Compound & Symmetry & Case & Theory & Intragrain lattice thermal conductivity along a for a grain size of 100 nm [W m⁻¹ K⁻¹] & Intragranular κ_lat along the b axis (grain size 100 nm) [W m⁻¹ K⁻¹] & Lattice contribution to the thermal conductivity along c within one grain of size 100 nm [W m⁻¹ K⁻¹] \\
\hline
NiBi₂O₆ & Pnnm & 600 K & r²SCAN+U & 2.9 & 6.0 & 3.1 \\
Pt₂PdSrO₆ & Cmmm & 600 K & r2SCAN & 9.0 & 7.2 & 14 \\
Mn₃K₂S₄ & P2/c & 300 K & r2SCAN & 0.77 & 1.2 & 1.2 \\
Ca4Te2SeS & P2/m & at 600 K & r²SCAN+rVV10 & 1.8 & 1.9 & 1.8 \\
SrCr2O4 & Pmmn & at 300 K & r²SCAN+U & 13 & 4.9 & 13 \\
Ga₂CaAs₂ & R-3m & 600 K & r2SCAN & 3.2 & 3.2 & 2.5 \\
B₂CS & I-42d & 600 K & r2SCAN & 34 & 34 & 33 \\
Nd3FeO6 & Cmc21 & at 600 K & r²SCAN+U & 1.8 & 1.6 & 2.2 \\